DFT results

Within r2SCAN+rVV10, Ta2W3Mn (R-3m) is found to have a density of states within about 0.2 eV of the Fermi level of 0.779 states/eV per atom, a spin polarisation near the Fermi level of 45.43 % and a largest spin moment on one atom of 2.751 μB.
Within HSE06, Rh3Cd2Sb (P-3m1) (on the lattice of Rh3Zn2Sb) is found to have a density of states within about 0.2 eV of the Fermi level of 0.384 states/eV per atom.
Within OFR2, ScTi5 (P-62m) (on the lattice of ScHf5) is found to have a density of states within about 0.2 eV of the Fermi level of 1.409 states/eV per atom.
Co2NiGe2 (R3m) (+0.8% uniaxial strain along [11-20]) was studied in r2SCAN+SOC, where its density of states within about 0.2 eV of the Fermi level equals 0.494 states/eV per atom.